{"compound": "(100) PtVB surface", "space_group": "No. 63", "system": "9.3-Å-thick slab", "method": "DFT-HSE06", "remark": "doubtful: it includes the strain energy of another functional's geometry", "E_surf [J/m2]": 2.99}